First-principles data

1. Rh₇Zn (Fm3̄m): MS-PBEl density of electronic states g(E) within roughly 0.2 eV on either side of the Fermi level 0.920 states/eV per atom
2. Zr₆RuRh (I4/mmm): r²SCAN+rVV10 density of electronic states g(E) within roughly 0.2 eV on either side of the Fermi level 0.907 states/eV per atom
3. Cu₂In (C2/m): AM05 density of electronic states g(E) within roughly 0.2 eV on either side of the Fermi level 0.247 states/eV per atom, total energy with respect to the P63/mmc structure -14.89 meV per atom
4. PtNb2S4Se2 (C2/m): rev-vdW-DF2 density of electronic states g(E) within roughly 0.2 eV on either side of the Fermi level 0.187 states/eV per atom
5. TaRuN (P4/nmm): LDA density of electronic states g(E) within roughly 0.2 eV on either side of the Fermi level 0.730 states/eV per atom
6. IrCu₄Ag (P3m1): TPSS density of electronic states g(E) within roughly 0.2 eV on either side of the Fermi level 0.530 states/eV per atom
7. HfTiGe (P6̄2m), under uniaxial strain of +2% in the [112̄0] direction, other dimensions fixed: r²SCAN density of electronic states g(E) within roughly 0.2 eV on either side of the Fermi level 0.462 states/eV per atom, total energy per atom referenced to zero strain 5.394 meV per atom, uniaxial stress (+ tensile, − compressive) 5.047 GPa
8. Ge2Si (I4/mmm), started as MoSi2 type: SCAN density of electronic states g(E) within roughly 0.2 eV on either side of the Fermi level 0.388 states/eV per atom, mean carrier speed at the Fermi energy 12.36 10⁵ m/s, total energy with respect to the I4/mmm structure 57.03 meV per atom
9. NiAgIn₄ (P4/mmm): r²SCAN density of electronic states g(E) within roughly 0.2 eV on either side of the Fermi level 0.344 states/eV per atom
10. VSi (P2₁3): WC density of electronic states g(E) within roughly 0.2 eV on either side of the Fermi level 0.497 states/eV per atom
11. CoIn₄ (Im3̄m): LDA density of electronic states g(E) within roughly 0.2 eV on either side of the Fermi level 0.825 states/eV per atom, DOS spin polarization near E_F -13.11 %, largest local spin magnetic moment μ_spin 0.320 μB
12. VGe2 (P6222): HSE06 density of electronic states g(E) within roughly 0.2 eV on either side of the Fermi level 0.434 states/eV per atom, Voigt–Reuss–Hill shear modulus 123.3 GPa, E_Hill 294.2 GPa, C11 303.6 GPa, C12 70.15 GPa, C13 75.26 GPa
13. CaAu₃Ni₂ (P6/mmm): PBEsol+SOC density of electronic states g(E) within roughly 0.2 eV on either side of the Fermi level 0.652 states/eV per atom, largest local spin magnetic moment μ_spin 0.137 μB, maximum magnitude of the site-projected orbital moment 0.004 μB
14. Ta₄N₅ (I4/m), -2% (100) biaxial strain: LDA density of electronic states g(E) within roughly 0.2 eV on either side of the Fermi level 0.179 states/eV per atom
15. ScCdIn2 (P4/mmm): optPBE-vdW density of electronic states g(E) within roughly 0.2 eV on either side of the Fermi level 0.392 states/eV per atom, mean carrier speed at the Fermi energy 7.133 10⁵ m/s
16. TiSe₃ (Cmcm), external pressure of 1 GPa: LDA density of electronic states g(E) within roughly 0.2 eV on either side of the Fermi level 0.204 states/eV per atom
17. FeCo₄Cu₃ (Pmmm), +1% (100) biaxial strain: PBEsol density of electronic states g(E) within roughly 0.2 eV on either side of the Fermi level 0.990 states/eV per atom, DOS spin polarization near E_F -64.44 %, largest local spin magnetic moment μ_spin 2.590 μB, total energy per atom referenced to zero strain 1.380 meV per atom, average in-plane stress (tensile positive) 1.837 GPa
18. HfTa2VC3 (R3m), -1% biaxial strain in the (0001) plane: PBEsol density of electronic states g(E) within roughly 0.2 eV on either side of the Fermi level 0.721 states/eV per atom, total energy per atom referenced to zero strain 3.272 meV per atom, average in-plane stress (tensile positive) -4.550 GPa
19. RePd₅ (Cmmm), -1.2% (001) biaxial strain: PBEsol density of electronic states g(E) within roughly 0.2 eV on either side of the Fermi level 0.934 states/eV per atom, total energy per atom referenced to zero strain 4.307 meV per atom, average in-plane stress (tensile positive) -3.995 GPa
20. Ba2Ni2Al (Immm): r²SCAN density of electronic states g(E) within roughly 0.2 eV on either side of the Fermi level 0.738 states/eV per atom
21. Sc₅FePd₄ (P4/mmm): r²SCAN+rVV10 density of electronic states g(E) within roughly 0.2 eV on either side of the Fermi level 0.472 states/eV per atom
22. Fe7Ga (I4/mmm): rMS-RPBEl density of electronic states g(E) within roughly 0.2 eV on either side of the Fermi level 0.524 states/eV per atom, DOS spin polarization near E_F -3.50 %, largest local spin magnetic moment μ_spin 2.423 μB
23. PtNi₄Al₅ (P4/m): PBEsol density of electronic states g(E) within roughly 0.2 eV on either side of the Fermi level 0.389 states/eV per atom
24. Sc2ZrPd (P4/mmm), +1% biaxial strain in the (001) plane: HSE06 (remark: doubtful: the average over energy may be far from the value at the Fermi level itself, and can even change the other way) density of electronic states g(E) within roughly 0.2 eV on either side of the Fermi level 0.777 states/eV per atom